DFT results

rVV10 gives NbW2MoS8 [P3m1] (+2.4% uniaxial strain along [1-100], other dimensions held) a DOS within ~0.4 eV of EF of 0.210 states/eV per atom, a strain energy per atom of 6.536 meV per atom and a tension-positive uniaxial stress of 4.540 GPa.
r²SCAN gives TiAl3Cu12 [Fmm2] (+0.5% uniaxial strain along [100]) a DOS within ~0.4 eV of EF of 0.296 states/eV per atom, a strain energy per atom of 0.194 meV per atom and a tension-positive uniaxial stress of 1.185 GPa.
HLE17 gives In2Al6N5As3 [P3m1] a DOS within ~0.4 eV of EF of 0.151 states/eV per atom.
HISS gives Ta2Ni3PdAu2 [Ibam] (Ibam order with 50% unlike pairs) a DOS within ~0.4 eV of EF of 0.495 states/eV per atom.
LDA gives monoclinic Nb12O29 (+0.8% biaxial strain in the (100) plane) a DOS within ~0.4 eV of EF of 0.172 states/eV per atom.
PBEsol gives La8Pt2Se2TeS3 [C2/m] (-2.25% biaxial strain in the (100) plane, other dimensions held) a DOS within ~0.4 eV of EF of 0.593 states/eV per atom, a strain energy per atom of 18.12 meV per atom and a mean biaxial stress (tension positive) of -5.220 GPa.
PBEsol predicts that Co4PdPt [Cm] (no spin) has a DOS within ~0.4 eV of EF of 2.257 states/eV per atom.
r²SCAN predicts that Ti6NbAl5 [P2/m] (at 4 GPa) has a DOS within ~0.4 eV of EF of 0.744 states/eV per atom.
MS2 predicts that Ir3Sn7 [Im-3m] has a DOS within ~0.4 eV of EF of 0.278 states/eV per atom.
PBEsol predicts that BaCuMnSe3 [P21/m] has a DOS within ~0.4 eV of EF of 0.396 states/eV per atom, a spin polarisation in the vicinity of the Fermi level of 77.08 % and a largest single-site spin moment (m_max) of 3.676 μB.
PBEsol predicts that Y4ZnPdAu2Al8 [Cm] has a DOS within ~0.4 eV of EF of 0.371 states/eV per atom.
HSE12 predicts that SnGePb4 [P-3m1] has a DOS within ~0.4 eV of EF of 0.184 states/eV per atom.